## orthorhombic Al2GaP2As(010) surface [Imm2, No. 44], thickness t = 3.9 Å
GGA-PBEsol results
ionization potential (IP): 5.63 eV

## scheelite-type ScVO4 [I41/a], (001) surface, 7.9 Å film
r²SCAN results
ionization potential (IP): 8.14 eV

## monoclinic In4AlP2Sb3(010) surface [Cm, No. 8], thickness t = 4.4 Å
HSE results
ionization potential (IP): 5.49 eV

## orthorhombic In4GaN5(100) surface [Imm2, No. 44], thickness t = 6.9 Å
HSEsol results
ionization potential (IP): 5.88 eV